First-principles data

Task: estimate the PBEsol ΔSCF on r²SCAN+rVV10 geometries result for a C atom (in C11H25HfN3; bonded to 3 H and N; 3.5 Å above the adsorbate-free surface's top heavy atom) of reacted HfCp(NMe2)3 (turned into C11H25HfN3 (with H2 from the slab, on O)) on α-SiO2(0001) (quartz) with 9.7 geminal Si–OH groups per nm² (coverage 0.70 per nm²) (remark: its lab check passed, but had no case like this; other products may be lower).
Answer: core-level C 1s binding energy (from the vacuum level of the adsorbate-free surface, calibrated to one measured line) 292.26 eV

Task: estimate the DD-r²SCAN result for a Rh atom occupying a Hf lattice site in m-HfO2 (net spin 1 μB at charge -4 and 0 μB at charge -5) (remark: one charge is never the lowest (negative U); such barriers missed their lab check, and real ones can be far lower).
Answer: classical capture barrier from the configuration-coordinate curves (electron capture at charge -4) 0.04 eV and Marcus capture barrier (electron capture at charge -4) 0.02 eV

Q: What does HISS give for O vacancy close to the Al0.25Ga0.75N(0001)/Al2O3 interface (1.1 Å into the amorphous Al2O3 from interface 2, the N face, (000-1), of Al0.25Ga0.75N against Al2O3, at a site bonded to 3 Al, Fermi level at the VBM of Al0.25Ga0.75N, against O2 molecules) (remark: one site in one model; the defect moves or rebonds away from this site; not converged with the cell's size; not checked against measurements)?
A: The formation energy (charge -2) is 15.66 eV.

Q: What does transition-state theory on optB88-vdW//r²SCAN+rVV10 give for tetrakis(dimethylamido)hafnium adsorbed on a full inhibitor layer of ethanol (bound by EtOH + OH* → C2H5O* + H2O; 5.6 per nm²), less one molecule per cell, on Cu2O(100) with 5.6 bridging OH per nm² (a model of copper's native oxide) (1.43 nm² cell) (remark: not checked against measurements; with estimated vibrations)?
A: The log10 of the rate constant of molecular desorption in s⁻¹ (150 °C) is 10.2, the log10 of the rate constant of molecular desorption in s⁻¹ (250 °C) is 11.9 and the log10 of the rate constant of molecular desorption in s⁻¹ (350 °C) is 13.0.